## single gas-phase pair of neutral O and P atoms, collision: head-on, energy: CM frame, electronic state: lowest found
scalar-relativistic Hartree-Fock results
remark: not checked against measurements
distance of closest approach r0 at E = 1 eV: 1.197 angstrom
distance of closest approach r0 at E = 3 eV: 1.154 angstrom
distance of closest approach r0 at E = 10 eV: 1.061 angstrom
distance of closest approach r0 at E = 30 eV: 0.929 angstrom
distance of closest approach r0 at E = 100 eV: 0.742 angstrom
distance of closest approach r0 at E = 300 eV: 0.515 angstrom

## single gas-phase pair of neutral Y and Pt atoms, collision: head-on, energy: CM frame, electronic state: lowest found
scalar-relativistic MP2 results
remark: not checked against measurements
distance of closest approach r0 at E = 300 eV: 0.953 angstrom

## single gas-phase pair of neutral Sr and Hf atoms, collision: head-on, energy: CM frame, electronic state: lowest found
scalar-relativistic Hartree-Fock results
remark: not checked against measurements; lacks spin-orbit coupling, which matters here
distance of closest approach r0 at E = 1 eV: 2.630 angstrom
distance of closest approach r0 at E = 3 eV: 2.281 angstrom
distance of closest approach r0 at E = 10 eV: 1.859 angstrom
distance of closest approach r0 at E = 30 eV: 1.531 angstrom
distance of closest approach r0 at E = 100 eV: 1.204 angstrom

## single gas-phase pair of neutral Se and Hg atoms, collision: head-on, energy: CM frame, electronic state: lowest found
scalar-relativistic CCSD(T) results
remark: not checked against measurements
distance of closest approach r0 at E = 1 eV: 2.045 angstrom
distance of closest approach r0 at E = 3 eV: 1.896 angstrom
distance of closest approach r0 at E = 10 eV: 1.678 angstrom
distance of closest approach r0 at E = 30 eV: 1.445 angstrom
distance of closest approach r0 at E = 100 eV: 1.177 angstrom
distance of closest approach r0 at E = 300 eV: 0.943 angstrom

## an isolated pair of neutral P and Cs atoms, lowest electronic state found, head-on collision, by centre-of-mass energy
scalar-relativistic r²SCAN results
remark: not checked against measurements
distance of closest approach r0 at E = 1000 eV: 0.577 angstrom
distance of closest approach r0 at E = 3000 eV: 0.3864 angstrom

## single gas-phase pair of neutral Hg and Tl atoms, collision: head-on, energy: CM frame, electronic state: lowest found
scalar-relativistic Hartree-Fock results
remark: not checked against measurements; lacks spin-orbit coupling, which matters here
distance of closest approach r0 at E = 1 eV: 2.528 angstrom
distance of closest approach r0 at E = 3 eV: 2.228 angstrom
distance of closest approach r0 at E = 10 eV: 1.914 angstrom
distance of closest approach r0 at E = 30 eV: 1.636 angstrom
distance of closest approach r0 at E = 100 eV: 1.340 angstrom

## single gas-phase pair of neutral Ne and Co atoms, collision: head-on, energy: CM frame, electronic state: lowest found
scalar-relativistic Hartree-Fock results
remark: not checked against measurements
distance of closest approach r0 at E = 1000 eV: 0.4061 angstrom
distance of closest approach r0 at E = 3000 eV: 0.2614 angstrom

## single gas-phase pair of neutral Lu and Tl atoms, collision: head-on, energy: CM frame, electronic state: lowest found
scalar-relativistic Hartree-Fock results
remark: not checked against measurements
distance of closest approach r0 at E = 300 eV: 1.015 angstrom
distance of closest approach r0 at E = 1000 eV: 0.773 angstrom
distance of closest approach r0 at E = 3000 eV: 0.585 angstrom